When triclinic Bi<sub>4</sub>Nb<sub>2</sub>O<sub>11</sub> in No. 2 is calculated with r2SCAN, the net spin moment is 0.00 μB per atom. When WMo2MnB4 in Amm2 is calculated with r2SCAN, the net spin moment is 0.30 μB per atom. When orthorhombic SrCoGa<sub>4</sub> in No. 51 is calculated with PBEsol, the net spin moment is 0.00 μB per atom. We ran HSE06+D3 on tetragonal AgMg<sub>2</sub>AlS<sub>4</sub> in No. 121 and found that its net spin moment is 0.00 μB per atom. When rhombohedral CaSbO<sub>3</sub> in No. 146 is calculated with r2SCAN, the net spin moment is 0.00 μB per atom. We ran r²SCAN+U on triclinic PtVO<sub>3</sub> in No. 2 and found that its net spin moment is 0.00 μB per atom. When monoclinic Sc<sub>6</sub>GeSe<sub>5</sub> in No. 12 is calculated with PBEsol, the net spin moment is 0.00 μB per atom. We ran HSE06 on orthorhombic Ga<sub>2</sub>SiO<sub>5</sub> in No. 58 and found that its net spin moment is 0.00 μB per atom. When orthorhombic RbTlTe in No. 62 is calculated with r²SCAN+U, the net spin moment is 0.00 μB per atom. When tetragonal Ba<sub>5</sub>Sb<sub>2</sub>O<sub>2</sub> in No. 123 is calculated with r²SCAN+rVV10, the net spin moment is 0.00 μB per atom. When monoclinic Cu<sub>2</sub>CdIn<sub>2</sub>S<sub>5</sub> in No. 8 is calculated with HSE06, the net spin moment is 0.00 μB per atom. When rhombohedral HgGa<sub>4</sub>As<sub>4</sub>S in No. 160 is calculated with r²SCAN+rVV10, the net spin moment is 0.00 μB per atom. When cubic Mg<sub>3</sub>CdS<sub>4</sub> in No. 215 is calculated with HSEsol, the net spin moment is 0.00 μB per atom. We ran r2SCAN on cubic titanium(II) oxide and found that its net spin moment is 0.00 μB per atom. When Y3Ag in Pnma is calculated with r²SCAN+rVV10, the net spin moment is 0.00 μB per atom. We ran r²SCAN+U on rhombohedral PbNiF<sub>6</sub> in No. 148 and found that its net spin moment is 0.00 μB per atom. When orthorhombic MnCo<sub>6</sub>Si in No. 38 is calculated with r2SCAN, the net spin moment is 1.74 μB per atom. We ran r²SCAN+rVV10 on Zn(N3)2 in P21/c and found that its net spin moment is 0.00 μB per atom. We ran r²SCAN+U on Ba2LaCu2NbO8 in I4/mcm and found that its net spin moment is 0.00 μB per atom. When Sr4V2O9 in P-3c1 is calculated with r2SCAN, the net spin moment is 0.00 μB per atom. We ran r²SCAN+rVV10 on orthorhombic Pm<sub>6</sub>ZnS<sub>4</sub> in No. 63 (remark: 4f moments left out; the magnetic order is undecided) and found that its net spin moment is 0.07 μB per atom. When trigonal Rb<sub>2</sub>AgCrCl<sub>6</sub> in No. 164 is calculated with r2SCAN, the net spin moment is 0.00 μB per atom. When rock-salt zirconium monoboride in No. 225 is calculated with r2SCAN, the net spin moment is 0.00 μB per atom. When cubic MnNi<sub>7</sub> in No. 225 is calculated with r2SCAN, the net spin moment is 1.08 μB per atom. We ran r2SCAN on Sr2PdCu in P21/m and found that its net spin moment is 0.00 μB per atom. We ran r2SCAN on BaAuZn2Ge in I4mm and found that its net spin moment is 0.00 μB per atom. We ran r²SCAN+rVV10 on rhombohedral Sc<sub>2</sub>(CN<sub>2</sub>)<sub>3</sub> (scandium carbodiimide) in No. 167 and found that its net spin moment is 0.00 μB per atom. We ran r2SCAN on InAl3N4 in Cm and found that its net spin moment is 0.00 μB per atom. We ran r2SCAN on tetragonal Ti<sub>2</sub>GeO<sub>6</sub> in No. 136 and found that its net spin moment is 0.00 μB per atom. We ran r2SCAN on defect chalcopyrite zinc gallium telluride in No. 82 and found that its net spin moment is 0.00 μB per atom. We ran r²SCAN+rVV10 on monoclinic Sn<sub>5</sub>S<sub>6</sub> in No. 12 and found that its net spin moment is 0.00 μB per atom. We ran r2SCAN on VMo7 in P4/mmm and found that its net spin moment is 0.00 μB per atom.